We ran r2SCAN+rVV10 on tetragonal calcium hexafluorophosphate in P-4m2 and found that its crystallographic density Dx is 2.88 g cm⁻³, its signed distance to the hull of all other phases (positive above) is 21 meV per atom and its atomization energy per atom is 4.45 eV atom⁻¹.

When tetragonal Cu4O3 in I4_1/amd is calculated with r2SCAN+U+rVV10, the crystallographic density Dx is 6.10 g cm⁻³ and the signed distance to the hull of all other phases (positive above) is 8 meV per atom. Measurements on it find a density of 6.04 g/cm³ (paramelaconite, tetragonal).

We ran r2SCAN+U on murdochite-type Ni6MnO8 and found that its crystallographic density Dx is 6.14 g cm⁻³ and its signed distance to the hull of all other phases (positive above) is 1 meV per atom.

When monoclinic CaNbO4 in P2_1/c is calculated with r2SCAN, the crystallographic density Dx is 4.34 g cm⁻³, the signed distance to the hull of all other phases (positive above) is 77 meV per atom and the atomization energy per atom is 6.15 eV atom⁻¹.

We ran r2SCAN on cubic Ni2GaO4 in Fd-3m and found that its crystallographic density Dx is 6.07 g cm⁻³, its signed distance to the hull of all other phases (positive above) is 15 meV per atom, its atomization energy per atom is 4.84 eV atom⁻¹ and its electronic DOS g(EF) is 0.45 per eV per atom.

When Ta3O7F in Cmmm is calculated with r2SCAN, the crystallographic density Dx is 8.36 g cm⁻³, the signed distance to the hull of all other phases (positive above) is 62 meV per atom and the atomization energy per atom is 7.16 eV atom⁻¹.

When orthorhombic chromium(III) arsenate in Pnma is calculated with r2SCAN+U, the crystallographic density Dx is 4.70 g cm⁻³ and the signed distance to the hull of all other phases (positive above) is 19 meV per atom.